| compound | space group | theory | remark | highest phonon wavenumber at q = 0 (without LO–TO splitting) [cm^-1] |
|---|---|---|---|---|
| Zr<sub>2</sub>NbSi<sub>2</sub> | #127 | PBEsol | without LO-TO splitting | 442 |
| WPt<sub>4</sub>Cu<sub>3</sub> | #139 | EAM (force field) | without LO-TO splitting | 216 |
| ordered In<sub>0.875</sub>Ga<sub>0.125</sub>Se | #8 | rVV10 | without LO-TO splitting | 234 |
| Hf<sub>3</sub>Ir<sub>2</sub>CuAl<sub>3</sub> | #189 | PET-OMat-S (machine-learned potential) | without LO-TO splitting | 296 |
| HRhS<sub>2</sub> | #31 | rVV10 | without LO-TO splitting | 2496 |
| MgPb<sub>2</sub>S<sub>3</sub> | #164 | PBEsol | without LO-TO splitting | 279 |
| NbWSi<sub>2</sub>C<sub>4</sub> | #156 | PBEsol | without LO-TO splitting | 807 |
| RhGaO<sub>4</sub> | #109 | SevenNet-l3i5 (machine-learned potential) | without LO-TO splitting | 668 |
| Hf<sub>3</sub>RuZn<sub>2</sub> | #123 | MACE-MPA-0 (machine-learned potential) | without LO-TO splitting | 152 |
| Ti<sub>5</sub>VRh<sub>6</sub> | #71 | PBEsol | without LO-TO splitting | 307 |
| Y5Sc4In4 | I4/m | PBEsol | without LO-TO splitting | 222 |
| TiCoAl | #194 | SevenNet-l3i5 (machine-learned potential) | without LO-TO splitting | 415 |
| Ca<sub>3</sub>HfZr<sub>2</sub>N<sub>6</sub> | #12 | PET-OMat-S (machine-learned potential) | without LO-TO splitting | 598 |
| AgCdInS<sub>3</sub> | #8 | PBEsol | without LO-TO splitting | 329 |
| Ta<sub>4</sub>Rh<sub>5</sub>In | #123 | MACE-MPA-0 (machine-learned potential) | without LO-TO splitting | 170 |
| MgAuZn<sub>2</sub> | #139 | PBEsol | without LO-TO splitting | 267 |